{"compound": "rhombohedral InBi2Te4", "space_group": "R-3m", "system": "ordered R-3m structure with 40% unlike-atom pairs", "method": "r²SCAN+D3(BJ)", "mean atomic volume [Å3/atom]": 33}
{"compound": "orthorhombic SnGe2Pb2", "space_group": "Imm2", "method": "MS0", "remark": "doubtful: it includes the strain energy of another functional's geometry", "heat of formation [eV atom⁻¹]": 0.2}